Computed values

monoclinic Na5IrO6 in No. 12 by r2SCAN -> Ir 5d orbital occupancy per atom 5.9, centroid of the occupied Ir 5d PDOS (E_F = 0) -5.66 eV, O 2p orbital occupancy per atom 5.0, centroid of the occupied O 2p PDOS (E_F = 0) -2.42 eV
Ba8AgAu2N in Cmmm by r2SCAN -> Ba 5p orbital occupancy per atom 6.0, centroid of the occupied Ba 5p PDOS (E_F = 0) -14.46 eV, Ag 4d orbital occupancy per atom 9.9, centroid of the occupied Ag 4d PDOS (E_F = 0) -5.17 eV, Au 5d orbital occupancy per atom 9.8, centroid of the occupied Au 5d PDOS (E_F = 0) -4.76 eV
monoclinic C8H9NO6 in No. 7 by r2SCAN+rVV10 -> C 2p orbital occupancy per atom 2.5, barycentre of the filled part of the C 2p band referenced to the valence band edge E_v -5.40 eV, H 1s orbital occupancy per atom 0.6, barycentre of the filled part of the H 1s band referenced to the valence band edge E_v -6.60 eV, O 2p orbital occupancy per atom 4.7, barycentre of the filled part of the O 2p band referenced to the valence band edge E_v -3.68 eV
triclinic C17H16O2 in No. 2 by r2SCAN+rVV10 -> C 2p orbital occupancy per atom 2.8, barycentre of the filled part of the C 2p band referenced to the valence band edge E_v -4.39 eV, H 1s orbital occupancy per atom 0.7, barycentre of the filled part of the H 1s band referenced to the valence band edge E_v -5.53 eV, O 2p orbital occupancy per atom 4.7, barycentre of the filled part of the O 2p band referenced to the valence band edge E_v -4.20 eV
monoclinic CsGdFeO3 in No. 11 by r2SCAN+U -> Cs 5p orbital occupancy per atom 5.9, barycentre of the filled part of the Cs 5p band referenced to the valence band edge E_v -8.98 eV, Gd 5d orbital occupancy per atom 1.3, barycentre of the filled part of the Gd 5d band referenced to the valence band edge E_v -3.77 eV, Gd 4f orbital occupancy per atom 7.1, barycentre of the filled part of the Gd 4f band referenced to the valence band edge E_v -3.70 eV
tetragonal Sr2MnNi3As4 in No. 115 by r2SCAN -> As 4p orbital occupancy per atom 4.1, centroid of the occupied As 4p PDOS (E_F = 0) -3.66 eV
NbWRhIr in I-4m2 by r2SCAN -> Ir 5d orbital occupancy per atom 7.8, centroid of the occupied Ir 5d PDOS (E_F = 0) -3.42 eV
AgFeV2O7 in P-1 by r2SCAN+U -> O 2p orbital occupancy per atom 4.9, barycentre of the filled part of the O 2p band referenced to the valence band edge E_v -3.27 eV
monoclinic AlNbO4 in No. 12 by r2SCAN -> Al 3p orbital occupancy per atom 0.6, barycentre of the filled part of the Al 3p band referenced to the valence band edge E_v -3.81 eV, Nb 4d orbital occupancy per atom 2.5, barycentre of the filled part of the Nb 4d band referenced to the valence band edge E_v -3.83 eV, O 2p orbital occupancy per atom 4.9, barycentre of the filled part of the O 2p band referenced to the valence band edge E_v -2.56 eV
tetragonal ordered Au2Ga0.5Al0.5 in No. 123 by r2SCAN -> Al 3p orbital occupancy per atom 2.4, centroid of the occupied Al 3p PDOS (E_F = 0) -4.67 eV
orthorhombic Sc3PtO in No. 63 by r2SCAN -> Sc 3d orbital occupancy per atom 1.8, centroid of the occupied Sc 3d PDOS (E_F = 0) -2.21 eV, Pt 5d orbital occupancy per atom 8.9, centroid of the occupied Pt 5d PDOS (E_F = 0) -3.91 eV, O 2p orbital occupancy per atom 5.0, centroid of the occupied O 2p PDOS (E_F = 0) -6.21 eV
orthorhombic Ra2HgF8 in No. 71 by r2SCAN -> Hg 5d orbital occupancy per atom 9.3, centroid of the occupied Hg 5d PDOS (E_F = 0) -6.04 eV, F 2p orbital occupancy per atom 5.7, centroid of the occupied F 2p PDOS (E_F = 0) -2.09 eV